Calculated properties

## TmSeO₃Cl (Pnma, no. 62)
DFT (PBEsol) results
largest single-site spin moment (m_max): 1.823 Bohr magnetons

## AlNbO₄ (P2, no. 3), P dopant on an O site (PO) (site 4 of 6), on 1 of 24 sublattice sites
SCAN+rVV10 results
remark: doubtful: differences from other cells or methods may come from unequal k-meshes, smearings or other settings
largest single-site spin moment (m_max): 0.348 Bohr magnetons

## RbGeVCl6 (P312), (11-20) surface, 9.8 Å film
HSE06 hybrid DFT results
largest single-site spin moment (m_max): 1.826 Bohr magnetons

## Rb₃NiO₂, film with its surfaces parallel to the (100) planes, t ≈ 9 Å, outermost Rb atoms replaced with Na
r2SCAN meta-GGA results
largest single-site spin moment (m_max): 1.086 Bohr magnetons

## La₂WO₆ (P2₁/c, no. 14), Cl dopant on an O site (ClO) (site 2 of 3), Cl doping level: 8.33%
HISS results
remark: doubtful: differences from other cells or methods may come from unequal k-meshes, smearings or other settings
largest single-site spin moment (m_max): 0.401 Bohr magnetons

## Ta₆Mo, film with its surfaces parallel to the (10-11) planes, around 8 Å thick, {653} surface in the parent cubic setting, substitutional V on the outermost Ta sites
HSE06 hybrid DFT results
largest single-site spin moment (m_max): 2.258 Bohr magnetons

## (11-20) NiGeO₃ surface (R-3, no. 148), 9.9 Å thick layer
DFT (PBEsol) results
largest single-site spin moment (m_max): 1.575 Bohr magnetons

## ordered Na₀.₅Li₀.₅HS (C2, no. 5), I dopant on a S site (IS), on 1 of 8 sublattice sites
DFT (PBEsol) results
remark: doubtful: the result may have an error that comes from the set-up or the analysis
largest single-site spin moment (m_max): 0.082 Bohr magnetons